Computed values

PBEsol on rescaled r2SCAN geometries run on scandium trialuminide (Al3Sc) (Pm-3m, no. 221), unsupported (100) film with a thickness of 0.61 nm, made, 3 atomic layers, Al-terminated on both sides, T = 300 K, transport along [011] (remark: not checked against measurements) finished: ballistic conductance per unit width at E − EF = -0.2 eV = 8.12 G₀/nm, ballistic conductance per unit width at E − EF = -0.1 eV = 7.28 G₀/nm, ballistic conductance per unit width at E − EF = +0.1 eV = 4.03 G₀/nm, ballistic conductance per unit width at E − EF = +0.2 eV = 3.73 G₀/nm
PBEsol on rescaled r2SCAN geometries run on NbAs (I41md), free-standing 0.45 nm thick (112) film, 4 atomic layers, unlike faces with the top one Nb-terminated, 300 K, current along [11-1] (remark: not checked against measurements) finished: ballistic conductance per unit width at E − EF = -0.2 eV = 3.13 G₀/nm, ballistic conductance per unit width at E − EF = -0.1 eV = 1.54 G₀/nm, ballistic conductance per unit width at E − EF = +0.1 eV = 1.05 G₀/nm, ballistic conductance per unit width at E − EF = +0.2 eV = 2.09 G₀/nm